First-principles data

With r2SCAN meta-GGA, we obtain for Mn<sub>3</sub>Fe<sub>3</sub>(PO<sub>4</sub>)<sub>4</sub> (P2<sub>1</sub>, monoclinic) an enthalpy of formation of -2.1 eV atom⁻¹. Calculations on PuIr<sub>3</sub>B<sub>2</sub> (P6/mmm, hexagonal) with r2SCAN meta-GGA yield an enthalpy of formation of -0.7 eV atom⁻¹. With r2SCAN meta-GGA, we obtain for Y4IrAg (F-43m) an enthalpy of formation of -0.5 eV atom⁻¹. Calculations on Ca2AlCrO5 (Ima2) with r2SCAN+U yield an enthalpy of formation of -3.1 eV atom⁻¹. Calculations on Hf3Zr2N4 (C2/m) with r2SCAN meta-GGA yield an enthalpy of formation of -1.7 eV atom⁻¹. With r2SCANh, we obtain for Cu<sub>2</sub>InBSe<sub>4</sub> (I-4, tetragonal) an enthalpy of formation of -0.4 eV atom⁻¹. Calculations on NaScTe<sub>2</sub> (R-3m, rhombohedral) with r2SCAN meta-GGA yield an enthalpy of formation of -1.4 eV atom⁻¹. Calculations on YRhSi (Pnma, orthorhombic) with r2SCAN meta-GGA yield an enthalpy of formation of -1.1 eV atom⁻¹. With r2SCAN meta-GGA, we obtain for cadmium hafnate (CdHfO<sub>3</sub>) (R-3, rhombohedral) an enthalpy of formation of -2.8 eV atom⁻¹. With r2SCAN+rVV10, we obtain for BaAg<sub>2</sub>SiS<sub>4</sub> (I-42m, tetragonal) an enthalpy of formation of -1.1 eV atom⁻¹. Calculations on La<sub>2</sub>InGe<sub>2</sub> (P4/mbm, tetragonal) with r2SCAN+rVV10 yield an enthalpy of formation of -0.9 eV atom⁻¹. With r2SCAN+U, we obtain for K<sub>2</sub>Ni<sub>3</sub>F<sub>8</sub> (R-3m, rhombohedral) an enthalpy of formation of -2.5 eV atom⁻¹. With r2SCAN meta-GGA, we obtain for Mg2Sc3CrS8 (R-3m) an enthalpy of formation of -1.8 eV atom⁻¹. Calculations on MgZr<sub>5</sub>Ru<sub>6</sub> (P-3m1, trigonal) with r2SCAN meta-GGA yield an enthalpy of formation of -0.6 eV atom⁻¹. Calculations on niobium subcarbide (Nb<sub>2</sub>C) (P-3m1, trigonal) with r2SCAN meta-GGA yield an enthalpy of formation of -0.6 eV atom⁻¹. As measured, Nb2C (phase not stated) has a formation enthalpy of -45.4 kcal/mol (298 K). With r2SCAN meta-GGA, we obtain for K<sub>2</sub>AsS<sub>3</sub> (C2/m, monoclinic) an enthalpy of formation of -0.9 eV atom⁻¹.